Simulation summary

Task: estimate the HSE06 result for a (010) film of Ru2PtGa3 (about 13 Å thick ({110} on the underlying cubic axes), with Ir for the outermost Ru).
Answer: mean density of states in a window of roughly ±0.2 eV centred on E_F 0.173 states/eV per atom

Task: estimate the r2SCAN result for LaTi2Zn9 (R-3m).
Answer: mean density of states in a window of roughly ±0.4 eV centred on E_F 0.390 states/eV per atom, degree of spin polarisation around E_F -9.02 % and maximum site-projected spin moment 1.232 μB

Q: What does rVV10 give for Zn-site Al in Mg2SnZnO4 (Pmm2) (1 of 4 replaced) (remark: doubtful)?
A: The net spin magnetization integrated over the cell is 0.259 μB and the maximum site-projected spin moment is 0.017 μB.

Q: What does r2SCAN+rVV10 give for the (100) surface of CuNiO2 (C2/m) (12.1 Å film) (remark: doubtful)?
A: The magnetic moment is 0.25 μB per atom.

Task: estimate the SevenNet-l3i5 (machine-learned potential) result for Ti2RuNiSb2(110) (I-42d) (film thickness 10.6 Å).
Answer: E_surf 1.24 J/m^2

Q: What does LDA give for the (100) surface of Ca2AsH (P4/nmm) (6.5 Å film)?
A: The ionization potential is 3.47 eV.

Task: estimate the r2SCAN result for CaZrO3 (R-3).
Answer: lattice constant a 5.580 Å and cell length c 15.20 Å

Task: estimate the B3LYP result for LiInSi2O6 (C2/c).
Answer: calculated largest E_g near the Fermi energy 6.007 eV and calculated HOMO-LUMO energy gap ΔE_HL 6.007 eV